compound; symmetry; functional; result
K2Zn2Be2Si3O11; Imma; r2SCAN; "average Bader volume per K atom 18.7 Å^3; average Bader volume per Zn atom 10.6 Å^3; average Bader volume per Be atom 1.4 Å^3; average Bader volume per Si atom 2.8 Å^3; average Bader volume per O atom 15.8 Å^3"
Y2NiGa3; #25; r2SCAN; "average Bader volume per Y atom 15.8 Å^3; average Bader volume per Ni atom 19.2 Å^3; average Bader volume per Ga atom 22.0 Å^3"
ordered Cs0.5Rb0.5ClF4; #82; r2SCAN; "average Bader volume per Cs atom 36.6 Å^3; average Bader volume per Rb atom 26.6 Å^3; average Bader volume per Cl atom 14.3 Å^3; average Bader volume per F atom 15.3 Å^3"
Tl2Ca(CO3)2; #166; r2SCAN+rVV10; "average Bader volume per Tl atom 26.2 Å^3; average Bader volume per Ca atom 11.5 Å^3; average Bader volume per C atom 3.3 Å^3; average Bader volume per O atom 14.8 Å^3"
Ni5PtAl6; #65; r2SCAN; "average Bader volume per Ni atom 17.3 Å^3; average Bader volume per Pt atom 25.7 Å^3; average Bader volume per Al atom 5.7 Å^3"
Sr2CdRhO6; P21/c; r2SCAN; "average Bader volume per Sr atom 16.1 Å^3; average Bader volume per Cd atom 13.4 Å^3; average Bader volume per Rh atom 9.6 Å^3; average Bader volume per O atom 13.2 Å^3"
Mg2Pt5ZnB2; #127; r2SCAN; "average Bader volume per Mg atom 5.3 Å^3; average Bader volume per Pt atom 20.0 Å^3; average Bader volume per Zn atom 10.6 Å^3; average Bader volume per B atom 7.1 Å^3"
La5PdZn4; #123; r2SCAN; "average Bader volume per La atom 25.0 Å^3; average Bader volume per Pd atom 28.2 Å^3; average Bader volume per Zn atom 26.9 Å^3"